At the PBEsol on HSE06 geometries level, a boron substitutional on gallium neighboring a manganese substitutional on gallium in wurtzite GaN [P63mc] (charge +2, spin 1, about Cs symmetry, nucleus: Ga with 4 N at 1.94 to 2.02 Å, 3.18 Å from the atom with the most spin, mean of 2 alike) (remark: the isotropic part lacks core polarization) shows a gallium-69 contact hyperfine constant of 26.1 MHz and an axial hyperfine coupling constant b of ⁶⁹Ga (with A∥ = a + 2b) of 2.01 MHz.

At the r²SCAN on HSE06 geometries level, interstitial cobalt in ZB GaAs (charge +1, spin 1, about Td symmetry, nucleus: Ga with 4 As at 2.41 to 2.49 Å and 1 Co at 2.57 Å, 2.57 Å from the atom with the most spin, mean of 4 alike) (remark: the isotropic part lacks core polarization; in a test radical the isotropic part was over 25% off the all-electron value) shows a gallium-69 contact hyperfine constant of -1.03 MHz and an axial hyperfine coupling constant b of ⁶⁹Ga (with A∥ = a + 2b) of -1.47 MHz.

According to r²SCAN on HSE06 geometries, a lithium substitutional on gallium neighboring a titanium substitutional on gallium in beta-Ga2O3 (charge 0, spin 1/2, on the Ga site with 4 O at a mean 1.84 Å and the Ga site with 6 O at a mean 2.00 Å, about C1 symmetry, nucleus: Ga with 4 O at 1.82 to 1.89 Å, 1.89 Å from the atom with the most spin) (remark: the isotropic part lacks core polarization; in a test radical the isotropic part was over 25% off the all-electron value) has a gallium-69 contact hyperfine constant of -83.0 MHz and an axial hyperfine coupling constant b of ⁶⁹Ga (with A∥ = a + 2b) of 1.44 MHz.

According to PBEsol on HSE06 geometries, a silicon substitutional on gallium neighboring a gallium vacancy in zinc-blende GaP [F-43m] (charge -1, spin 1/2, about C1 symmetry, nucleus: Ga with 4 P at 2.35 to 2.38 Å, 2.35 Å from the atom with the most spin) (remark: the isotropic part lacks core polarization) has a gallium-69 contact hyperfine constant of -25.0 MHz and an axial hyperfine coupling constant b of ⁶⁹Ga (with A∥ = a + 2b) of 2.30 MHz.